DFT results

[r²SCAN] tetragonal LiYS2 [I-42d, no. 122]: net spin moment = 0.00 μB/atom
[r²SCAN+U] orthorhombic NaNiPO4 [Fdd2, no. 43]: net spin moment = 0.00 μB/atom
[SCAN] hexagonal Ba5Mo2Tc3O15 [P6_3/mmc, no. 194]: D_calc = 7.02 g/cm3, Fermi-level density of states = 0.19 per eV per atom
[r²SCAN] BaMg2Te3 [C2/m]: calculated lowest direct bandgap = 1.49 eV